Crystal  Symmetry  System  Theory  Remark  Result
trigonal MgZn2O3(11-20) slab  P3m1  thickness t = 8.2 Å  r2SCAN+D3(BJ)-ATM  -  electron affinity χ 3.60 eV
MgCdCl4  C2/m  sheet, 2 layers  PBE+D3(BJ)  -  electron affinity χ 3.77 eV
monoclinic NaLiAl2O4  C2/m  Ba_{Na} defect, 1 out of 4  DFT-PBEsol  doubtful  energy of substitution 3.83 eV
orthorhombic Mn3CuAu2Sn2  Amm2  -  AM05  -  electronic DOS in a window of about ±0.4 eV centered on the Fermi energy 0.726 states/eV per atom; spin polarization ratio near the Fermi energy -34.49 %; largest single-site spin moment (m_max) 3.332 Bohr magnetons
monoclinic Si6GeC2Sn3  Cm  -  SevenNet-0 (machine-learned potential)  doubtful: it relaxed to a cell whose proportions differ from the given one's by over 8%  Debye temperature Θ_D from the average sound velocity 292.9 K
monoclinic CoNi3Ge2Si2  Pm  -  DFT-PBE  -  mean Ni–neighbor distance (10 nearest neighbors) 2.548 Å
rhombohedral copper aluminum ditelluride  R-3m  -  DFT-PBEsol  -  lattice parameter a 3.955 Å; cell parameter along the c axis 19.25 Å
monoclinic BaPbSO5  Cm  -  SevenNet-l3i5 (machine-learned potential)  -  cell volume per atom 17.8 Å³ per atom
monoclinic La2YLuO6(010) slab  Cm  thickness t = 5.7 Å  DFT-PBE  -  surface formation energy 1.09 J/m²
MnNiTe2  P-3m1  (10-10) surface, 3.5 Å film  DFT-PBE  -  magnetization M 0.99 Bohr magnetons per atom
InBP2  R3m  (11-20) surface, 7.4 Å film  DFT-PBEsol  -  IP 5.02 eV
monoclinic SbVS4  P2/m  ultrathin sheet, 1 layer thick  PBE+D3(BJ)  doubtful  average nearest-neighbor distance 2.402 Å; thickness t measured between outermost atomic centres 2.876 Å; lattice parameter a 3.449 Å; lattice parameter b 6.280 Å
Pb6SSe2Te3  C2/m  (010) surface, 6.6 Å film  PET-OMat-S (machine-learned potential)  -  surface formation energy 0.44 J/m²
CsK3Br4  Im-3m  -  DFT-PBE  -  hole conductivity effective mass (directional harmonic mean) 1.447 m_0; arithmetic mean of the Voigt and Reuss shear moduli 7.18 GPa; Hill Young's modulus E_H 18.51 GPa; highest Γ-point phonon frequency of the simulation cell 98.94 cm⁻¹; mixing energy relative to KBr and CsBr in the Pm-3m structure 21.49 meV per atom; Poisson's ratio ν_H in the Hill approximation 0.289
rhombohedral IGZO(11-20) slab  R3m  thickness t = 8.2 Å  PBE0+D3(BJ)-ATM  -  IP 7.35 eV
orthorhombic ZrPtSi2  Pmn21  -  PW91  -  electronic DOS in a window of about ±0.2 eV centered on the Fermi energy 0.274 states/eV per atom
trigonal Ta4CN  P-3m1  neutral N_{C} defect, 24 atoms per supercell  DFT-PBEsol  -  mean radial displacement of the defect's first coordination shell (positive outward) -0.001 Å; maximum host-atom displacement 0.006 Å
hexagonal NbWSe4  P-6m2  neutral V_{Nb} defect, 24 atoms per supercell  PBE+D3(BJ)  -  electronic DOS in a window of about ±0.4 eV centered on the Fermi energy 0.279 states/eV per atom
trigonal NbSi5C6  P3m1  -  GFN1-xTB (tight binding)  -  electronic DOS in a window of about ±0.4 eV centered on the Fermi energy 0.269 states/eV per atom
Sc3InN4  Pmmm  C substituting for N (site 3 of 5), 1 in 16  DFT (r2SCAN)  doubtful: the moment doesn't fit the electron count, so bands are partly filled on this k-mesh  total magnetic moment per cell 0.753 Bohr magnetons; largest single-site spin moment (m_max) 0.216 Bohr magnetons
AgCrSe2  R3m  (11-20) surface, 7.5 Å film  DFT-PBEsol  -  electron work function 4.97 eV
rock-salt zirconium nitride  Fm-3m  P_{N} defect, 1 out of 16  DFT (r2SCAN)  -  electronic DOS in a window of about ±0.4 eV centered on the Fermi energy 0.317 states/eV per atom
monoclinic In3GaSe4  Pm  -  PBE+D3(BJ)  -  cell volume per atom 27.9 Å³ per atom
molybdenum disulphide  -  Sb_{Mo} defect in a sheet, 1 out of 12  DFT-PBE  -  lattice parameter a 3.244 Å; thickness t measured between outermost atomic centres 3.126 Å; average distance from the dopant site to its 6 nearest neighbors 2.591 Å; relative variation of the area per atom 3.936 %